Calculated properties

r²SCAN+rVV10 gives a surface Ru atom (bonded to 9 Ru, and to N and Ti of the adsorbate; 0.1 Å above the adsorbate-free surface's top heavy atom; one of 2 alike) beside the adsorbed product of the step Ti(NMe2)3* → Ti(NMe2)2* + NMe2* (earlier: Ti(NMe2)4 dissociates at its bond to NMe2) on bare Ru(0001) (coverage 0.99 per nm²) (remark: the product may have lower forms) a shortest bond length Ru-Ru of 2.60 Å, a longest bond length Ru-Ru of 2.76 Å, a bond length Ru-N (to the adsorbate) of 2.15 Å and a bond length Ru-Ti (to the adsorbate) of 3.33 Å.